{"formula": "tetragonal NaTlO2", "sg": "I41/amd, tetragonal", "xc": "r²SCAN", "unit-cell parameter a [Å]": 4.805, "length of lattice vector c [Å]": 9.303}
{"formula": "tetragonal MgSc2Sn2", "sg": "P4/mbm, tetragonal", "xc": "r²SCAN", "density of states N(E) averaged over approximately E_F ± 0.2 eV [states/eV per atom]": 0.374}
{"formula": "orthorhombic CaB2S4", "sg": "Cccm, orthorhombic", "case": "Sc dopant on a Ca site, 1 in 6", "xc": "BEEF-vdW", "calculated largest eigenvalue gap in the neighborhood of the Fermi level [eV]": 1.902, "calculated HOMO-LUMO gap [eV]": 0.179}
{"formula": "FePt2", "sg": "P-62m", "case": "(10-10) surface, 12.7 Å film", "xc": "r²SCAN", "mean nearest-neighbor separation [Å]": 2.600, "extent of the slab's atomic coordinates along the surface normal [Å]": 11.00, "minimum interatomic distance [Å]": 2.528}
{"formula": "V3PdN", "sg": "R-3m", "case": "S substituting for N, 1 in 7", "xc": "HSE", "remark": "doubtful: the cells may differ in a second way, such as a distortion that only some of them made, so their differences needn't come from the stated change", "energy of substitution [eV]": 2.10}
{"formula": "In2Si2TeS5", "case": "2D sheet", "xc": "HSEsol", "calculated energy band gap [eV]": 2.43}
{"formula": "WSi2O6", "sg": "C2/c", "case": "Nb substituting for W, 1 in 4", "xc": "r²SCAN", "unit-cell parameter a [Å]": 9.894, "unit-cell parameter b [Å]": 8.570, "length of lattice vector c [Å]": 5.153, "⟨d_NN⟩ (dopant site, 6-fold coordination) [Å]": 2.076, "volume change per atom [%]": 1.509}
{"formula": "hexagonal Ca3MnGa3Ge2(10-10) surface", "sg": "P-62m, hexagonal", "case": "18.1 Å film", "xc": "GGA-PBEsol", "surface energy per unit area [J/m2]": 1.05}
{"formula": "Cu4MnTe4", "sg": "I-42m", "xc": "PBEsol+DMFT", "maximum PM-phase persistent d-shell moment [μB]": 3.815, "maximum equal-time d-shell moment [μB]": 3.925}
{"formula": "tetragonal Sr2FeO3Br", "sg": "P4/nmm, tetragonal", "xc": "r²SCAN+D3(BJ)", "density of states N(E) averaged over approximately E_F ± 0.4 eV [states/eV per atom]": 0.110, "largest local magnetic moment (spin contribution) [μB]": 3.999}
{"formula": "monoclinic LiFeAs2O7", "sg": "C2, monoclinic", "lab value": "ordered moment 4.28 μB (for Fe, incommensurate spiral structure, neutron powder diffraction)", "xc": "mBEEF", "largest local magnetic moment (spin contribution) [μB]": 4.172}
{"formula": "Heusler V3Al", "case": "neutral vanadium antisite on the Al site, 32-atom cell, V-rich", "xc": "LDA", "remark": "doubtful: it includes the strain energy of another functional's geometry", "energy of formation [eV]": -0.39}